Compound; System; Method; Remark; Core-level Si 2p3/2 binding energy (from the vacuum level of the adsorbate-free surface, calibrated to one measured line) [eV]; Core-level Si 2p3/2 binding-energy shift (relative to the substrate's own line) [eV]
Si(100)-(2×1) with the dangling bond of every dimer atom saturated by one Cl; "Si atom (in SiH3; bonded to 3 H, and to Si of the surface) of reacted Si2H6 (split into ClH3Si (with Cl from the slab, with no bond to the surface) and SiH3 (on Si)), adsorbed at an areal density of 0.85/nm²"; PBEsol ΔSCF on r²SCAN+rVV10 geometries; "its lab check passed, but had no case like this; other products may be lower"; 105.27; 0.26